Computed values

DFT-PBEsol run on ordered AlP₀.₆As₀.₄ (space group R3m), +2.4% equibiaxial strain in (0001) finished: calculated minimum direct energy gap = 1.850 eV
DFT (LDA) run on HfTi3Cu2 (space group P4mm) finished: average DOS within approximately ±0.2 eV of the Fermi level = 0.616 states/eV per atom
PBEsol+SOC run on NiCo₃Ta₂ (space group R3̄m) finished: average DOS within approximately ±0.4 eV of the Fermi level = 1.364 states/eV per atom
DFT-r2SCAN run on MnPt2Ga (space group Fm-3m) finished: formation energy from the elements = -0.64 eV/atom
PET-OMat-S (machine-learned potential) run on cubic Laves phase V₂Hf (remark: without LO-TO splitting) finished: highest-frequency Γ mode without LO–TO splitting = 255 1/cm
DFT-PBEsol run on BiNbO4 (space group I41/a) finished: static dielectric constant = 38.8; vs observed: BiNbO4 (Pnna): static permittivity = 41.5 (ceramic, microwave, with 0.4 wt% B2O3 sintering aid, sintered 960 C)
AM05 run on PbGe₂Si₅ (space group I4̄2m) finished: incompressibility = 73 GPa
DFT-r2SCAN run on ordered AlSb₀.₆As₀.₄ (space group Cm), +1.5% equibiaxial strain in (001) finished: calculated minimum direct energy gap = 1.696 eV
HISS run on hafnium monosulfide (space group I4₁md) finished: cell volume per atom = 16.9 Å3/atom
DFT (LDA) run on AlGa₅N₅As (space group P3m1) finished: cell volume per atom = 12.6 Å3/atom
PBEsol+D3(BJ) run on silicon tetrachloride (space group I4̄3m) finished: cell volume per atom = 30.6 Å3/atom
rSCAN run on SnPd₅ (space group R32) finished: average DOS within approximately ±0.2 eV of the Fermi level = 0.587 states/eV per atom
TM run on ordered Au₂Sn₀.₅Si₀.₅S₃ (space group Cm) (remark: doubtful: it relaxed to a cell whose proportions differ from the given one's by over 8%) finished: cell volume per atom = 22.9 Å3/atom
DFT-HSE06 run on In₃ZnBa (space group I4̄m2) finished: calculated energy band gap = 0.00 eV
rev-vdW-DF2 run on Ta2Al (space group I4/mmm) finished: average DOS within approximately ±0.2 eV of the Fermi level = 0.980 states/eV per atom, ⟨vF⟩ = 2.982 10⁵ m/s
DFT-r2SCAN run on Sn₄Ru₃IrLa₂Ca₂ (space group Fmm2) finished: average DOS within approximately ±0.4 eV of the Fermi level = 0.555 states/eV per atom, max. Γ phonon freq. (computed cell) = 218.2 1/cm, formation energy referenced to the P4mm phases of CaLaRu₂Sn₂ and CaLaIr₂Sn₂ = -4.750 meV atom⁻¹
rVV10 run on Al₃GaN₃P (space group P3m1) finished: cell volume per atom = 13.9 Å3/atom
BEEF-vdW run on BaTeSe₂ (space group P4mm) (remark: doubtful: the k-points may have missed a band edge, or a crossing of bands) finished: average DOS within approximately ±0.2 eV of the Fermi level = 0.032 states/eV per atom
WC run on InAlSc (space group F4̄3m) finished: cell volume per atom = 22.2 Å3/atom
DFT-HSE06 run on AgRbH₂I₄ (space group I222) finished: formation energy from the elements = -0.57 eV/atom
DFT (LDA) run on ordered SrS₀.₅Se₀.₅ (space group R3̄m) finished: cell volume per atom = 27.5 Å3/atom
DFT-PBEsol run on Ga₅Zn₃ (space group R3̄m) finished: formation energy from the elements = 0.05 eV/atom
DFT-PBEsol run on AlTiSe (space group P4/nmm) finished: average DOS within approximately ±0.2 eV of the Fermi level = 0.661 states/eV per atom, polycrystalline shear modulus in the Voigt-Reuss-Hill approximation = 42.99 GPa, VRH Young's modulus = 113.6 GPa, single-crystal elastic constant C11 = 142.0 GPa, single-crystal elastic constant C12 = 125.8 GPa, single-crystal elastic constant C13 = 62.55 GPa
SOGGA run on InYSe₃ (space group P2₁/m) finished: calculated energy band gap = 1.27 eV
CHGNet 0.3.0 (machine-learned potential) run on ilmenite lithium niobate, +2% equibiaxial strain in (112̄0) finished: lowest ω_opt(Γ) (< 0 if imaginary) = 72.35 1/cm
optB86b-vdW run on Sn3S2SeTe3 (space group R3) (remark: doubtful: it includes the strain energy of another functional's geometry) finished: formation energy from the elements = -0.23 eV/atom
HISS run on Li2BeSiTe4 (space group I-4) finished: average electron effective mass = 0.57 mₑ
MS2 run on PdPtLa₂P₂ (space group P6̄m2) finished: formation energy from the elements = -1.32 eV/atom
DFT (LDA) run on ordered LaIn₁.₅Ga₀.₅Al₂ (space group Amm2) finished: cell volume per atom = 22.2 Å3/atom
DFT-PBEsol run on SnCdNa₂Te₄ (space group I4̄) finished: formation energy from the elements = -0.46 eV/atom
DFT-HSE06 run on ZrAl₂O₅ (space group Cmcm) finished: calculated energy band gap = 6.49 eV
BEEF-vdW run on ordered TiSSe₀.₅Te₀.₅ (space group P3m1) finished: cell volume per atom = 23.3 Å3/atom